Simulation summary

[r2SCAN+rVV10] anti-K2NiF4-type Ba4Bi2O: bulk modulus = 37 GPa
[r2SCAN] cubic Sr4H7 in No. 215: bulk modulus = 33 GPa